Calculated properties

A neutral As-on-P antisite (site 2 of 2) in In7P2As4Sb (space group P1) (42-atom cell, from the pure elements) was studied in GGA-PBEsol, where its defect formation enthalpy ΔHf equals -0.05 eV.